| Compound | Symmetry | Method | Largest local d moment surviving at long times in the paramagnet [Bohr magnetons] | Largest instantaneous d-shell moment m<sub>inst</sub> [Bohr magnetons] | Mass enhancement factor |
|---|---|---|---|---|---|
| CoPt | Pmma | PBEsol+DMFT | 1.250 | 1.792 | 2.659 |
| LaCo3Pd2 | Cmmm | PBEsol+DMFT | 1.224 | 1.727 | 3.395 |
| NbTaTi | P3m1 | PBEsol+DMFT | 0.198 | 1.745 | 1.115 |
| Al3Co4Si4 | I-43m | PBEsol+DMFT | 0.085 | 1.316 | 1.211 |